First-principles data

[r2SCAN] hexagonal Ti₄AlC₂S (P6̄m2): lattice constant a = 3.129 Å, lattice constant c = 12.45 Å, density = 4.319 g/cm³, mean distance to the nearest neighbour = 2.268 Å
[PET-OMAD-S (machine-learned potential)] tetragonal PdAu₂In (I4̄m2): elastic Debye temperature = 179.0 K
[r2SCAN+D3(BJ)] trigonal Ti₂ZrS₄Se₂ (P3m1) (remark: without LO-TO splitting): highest zone-center phonon frequency = 363 cm-1
[r2SCAN] orthorhombic BaCu₄P₂ (Cmmm): volume = 17.3 Å³/atom
[rMS-RPBEl] cubic Gd₃ScO (Pm3̄m), (001) plane strained biaxially by +2.4%, remaining dimensions unchanged (remark: not the ground state): density of states within about 0.2 eV of the Fermi level = 1.016 states/eV per atom, spin polarisation near the Fermi level = -20.10 %, largest spin moment on one atom = 6.996 μB
[GW (G0W0@r2SCAN)] Au2SiS3 (Cc): calculated band gap = 2.48 eV
[PET-OMat-S (machine-learned potential)] rhombohedral Mg₆SeTe₅ (R3), under biaxial strain of +2% in the (101̄0) plane: lowest optical phonon at the zone centre (negative if imaginary) = 42.42 cm⁻¹
[TASK] tetragonal PbZn₃S₄ (I4̄2m): mean electron effective mass = 0.36 m_e
[PET-MAD-S 1.6 (machine-learned potential)] hexagonal Mo₄Al₃ (P6/mmm): elastic constant C44 = 94.66 GPa, Poisson's ratio (Hill average) = 0.225, longitudinal speed of sound in a polycrystal = 6.894 km/s, transverse speed of sound in a polycrystal = 4.108 km/s, elastic Debye temperature = 549.8 K
[PET-OMat-S (machine-learned potential)] cubic Cr₇Ge (Pm3̄): formation energy = 0.01 eV/atom
[DD-PBE0+SOC] rhombohedral Ga₄AlBN₆ (R3), P = 8 GPa: calculated band gap = 4.63 eV
[HSE06] trigonal SrZrV₂O₈ (P3̄m1): formation energy = -2.93 eV/atom